r2SCAN gives LaYFe2Si2 (No. 129) a theoretical Eg of 0.00 eV. r2SCAN+rVV10 predicts that TaNb2Te5 (No. 12) has a density of 8.06 g cm⁻³, an energy relative to competing phases of 22 meV per atom, an E_coh per atom of 4.79 eV/atom and an electronic density of states at the Fermi level N(EF) of 0.31 per eV per atom. r2SCAN gives SrV3NSe4 (No. 10) a theoretical Eg of 0.00 eV. r2SCAN+rVV10 gives MgZnBeS3 (No. 9) an average volume per atom of 18.4 Å3/atom. r2SCAN+U gives Ti7V17O56 (No. 2) a formation energy of -2.58 eV/atom. r2SCAN gives Cu2Ta4O11 (No. 15) an average volume per atom of 12.3 Å3/atom. r2SCAN gives CuInO (No. 143) a formation energy of -0.95 eV/atom. r2SCAN predicts that ScVIr5SnB2(010) surface (No. 26) has a specific surface energy of 2.19 J m⁻². r2SCAN predicts that Ba2InF7 (C2/c) has a magnetic moment of 0.00 μ_B/atom. r2SCAN predicts that Y2ScZrO5N (No. 160) has a bulk modulus B0 of 170 GPa. r2SCAN predicts that the (001) surface of LiCu2NbS4 (I-4) (remark: may be polar) has a specific surface energy of 0.51 J m⁻². r2SCAN gives ScNb2Pd (P4/nmm) a formation energy of -0.43 eV/atom.